At the r2SCAN level, BaMgRhIn3 in Pmma shows a modulus of rigidity of 21.5 GPa, an elastic modulus (E) of 55.9 GPa, a Poisson's ratio σ of 0.30, a D_calc of 6.70 g/cm^3, a bulk modulus of 44.6 GPa and a universal elastic anisotropy index of 3.1.
At the r2SCAN level, H4 K1 Na1 Pd1 in I-4m2 shows an electron effective mass m* of 0.66 m_0.
At the r2SCAN+rVV10 level, C8H8Ag2N4O5S in P-1 shows an elastic stiffness constant C24 of -0.6 GPa, an elastic stiffness constant C25 of 5.3 GPa, an elastic stiffness constant C26 of -2.4 GPa, an elastic stiffness constant C34 of -22.3 GPa, an elastic stiffness constant C35 of 38.0 GPa and an elastic stiffness constant C36 of -10.2 GPa.
According to HSE06, half-Heusler ZrIrAs in F-43m has a calculated minimum direct energy gap of 1.06 eV, a calculated fundamental gap including spin–orbit effects of 0.87 eV and a calculated lowest direct energy gap with spin–orbit effects of 0.87 eV.